DFT results

| formula | space group | method | remark | enthalpy of mixing ΔH_mix from the R-3m end members Sb2SSe2 and As2SSe2 [meV/atom] |
|---|---|---|---|---|
| SbAs3S2Se4 | Cm, no. 8 | rVV10 | doubtful: the cell and its end members may not have kept one structure | 8.360 |